{"compound": "HfMoCN", "space_group": "P3m1", "system": "substitutional zirconium impurity at the hafnium site, 1 out of 9", "method": "r2SCAN", "energy of substitution [eV]": 0.04}